DFT results

VW2B3 (Cmcm) by r²SCAN+D4 → shear modulus 228 GPa, Young's modulus 561 GPa